Computed values

- KLiZnTe₂ (C2/m, #12), (1 1 0) face, d_slab = 8.3 Å: LDA (remark: doubtful: it includes the strain energy of another functional's geometry) E_surf 0.6 J/m^2
- Ca₄Ag₂InGa (R3̄m, #166), (112̄0) face, d_slab = 13.0 Å: r2SCAN E_surf 0.7 J/m^2
- scandium(III) telluride (Sc₂Te₃) (R3̄c, #167), (0001) face, d_slab = 13.2 Å: HSE06 E_surf 0.0 J/m^2
- Mg₂CdZn₂Te₅ (I4̄m2, #119), (1 0 0) face, d_slab = 6.7 Å: PBEsol E_surf 0.3 J/m^2
- Ag5SnSe6 (C2/m), (010) surface, 5.8 Å film: LDA (remark: doubtful: it includes the strain energy of another functional's geometry) E_surf 0.6 J/m^2
- CoNiCu₂ (P6̄m2, #187), (112̄0) face, d_slab = 4.9 Å: HSE06 (remark: doubtful: it includes the strain energy of another functional's geometry) E_surf 1.5 J/m^2
- Y₅PtAu₄ (P4/mmm, #123), (1 0 1) face, d_slab = 10.4 Å: HSE12s (remark: doubtful: it includes the strain energy of another functional's geometry) E_surf 1.3 J/m^2
- LaPd₂Sn₂ (C2/m, #12), (0 1 0) face, d_slab = 6.8 Å: r2SCAN E_surf 1.2 J/m^2